DFT results

CmAlH6 [R-3m] was studied in r2SCAN, where its electron density-of-states effective mass equals 0.56 m_0, its effective conduction band density of states (300 K) equals 1e+19 per cm³, its energy of the next same-spin conduction band above the lowest conduction band equals 0.47 eV, its hole mass equals 0.91 m_0, its valence band DOS mass equals 4.6 m_0 and its effective density of states for holes at T = 300 K equals 2.4e+20 per cm³.
Within r2SCAN, AlCuO8P2Rb [P21/c] is found to have a P–O nearest-neighbor distance of 1.52 angstrom, an Al–O nearest-neighbor distance of 1.79 angstrom, a Cu–O nearest-neighbor distance of 1.91 angstrom and a Rb–O nearest-neighbor distance of 2.97 angstrom.
ErRh3Si2 [Imma] was studied in r2SCAN, where its elastic tensor component C44 equals 116 GPa, its elastic tensor component C55 equals 87.8 GPa and its elastic tensor component C66 equals 82.8 GPa.
Within r2SCAN, CrMn3Na4Se8 [R-3m] is found to have a magnetic moment per atom of 0.94 μB/atom.
Within r2SCAN, Co2GdSi2 [I4/mmm] is found to have an interband part of Im ε(ω) at a photon energy of 3 eV of 11 and an interband part of Im ε(ω) at a photon energy of 5 eV of 7.2.
CuSrZn3 [Cmcm] was studied in r2SCAN, where its B0 equals 59 GPa.
MnRhSi [Ima2] was studied in r2SCAN, where its DOS at the Fermi level equals 0.29 per eV per atom.
C6H10BaNiO11 [Cc] was studied in r2SCAN+U+rVV10, where its effective hole mass along a direction tilted 3° from the c axis equals 37 m_0.